Computed values

LAK on r²SCAN geometries gives an In atom (bonded to 5 O; 3.27 Å from the defect) at interstitial H (charge -1; as H on metal; nearest metals Zn at 1.8 Å, In at 2.0 Å, In at 2.4 Å, Ga at 2.7 Å and Ga at 2.7 Å) in melt-quenched amorphous InGaZnO$_{4}$ (quench rate 3 K/ps) (remark: such values missed their lab check, which had only other elements; a learned potential made the glass; usually not the lowest form at this charge) a C_Q (e²qQ/h) of ¹¹⁵In of -210 MHz.
r²SCAN with semicore states predicts that an In atom (bonded to 6 O at 2.07 to 2.33 Å) in amorphous In$_{2}$O$_{3}$ (no defects, quench #4) (remark: such values missed their lab check, which had only other elements; a learned potential made the glass) has a C_Q (e²qQ/h) of ¹¹⁵In of -222 MHz.
HSE06 on r²SCAN geometries predicts that an In atom (bonded to 5 O; 3.90 Å from the defect) at an O vacancy (charge +2; the missing O was bonded to 1 In and 2 Ga; nearest metals Ga at 2.1 Å, In at 2.3 Å, Ga at 2.8 Å, In at 3.4 Å and Ga at 3.4 Å) in amorphous indium-gallium oxide (3:1 In:Ga) (remark: such values missed their lab check, which had only other elements; a learned potential made the glass; includes a lasting rearrangement of the glass; the sign means little, as η is near 1) has a C_Q (e²qQ/h) of ¹¹⁵In of -174 MHz.
r²SCAN with semicore states gives an In atom (bonded to 5 O at 2.05 to 2.23 Å) in amorphous indium-zinc oxide (1:1 In:Zn) (no defects, quench #4) (remark: such values missed their lab check, which had only other elements; a learned potential made the glass) a C_Q (e²qQ/h) of ¹¹⁵In of 434 MHz.
LAK on r²SCAN geometries predicts that an In atom (bonded to 6 O; 3.91 Å from the defect) at interstitial H (charge +1; as a hydroxyl; nearest metals In at 2.3 Å, In at 2.5 Å, In at 2.6 Å, Ga at 2.6 Å and In at 3.2 Å) in amorphous In-Ga-Zn oxide (In:Ga:Zn = 5:1:3) (remark: such values missed their lab check, which had only other elements; a learned potential made the glass) has a C_Q (e²qQ/h) of ¹¹⁵In of -101 MHz.
LAK on r²SCAN geometries gives an In atom (bonded to 5 O at 2.07 to 2.25 Å) in amorphous oxide with a metal composition of In:Ga:Zn = 2:1:1 (no defects, quench #4) (remark: such values missed their lab check, which had only other elements; a learned potential made the glass) a C_Q (e²qQ/h) of ¹¹⁵In of -125 MHz.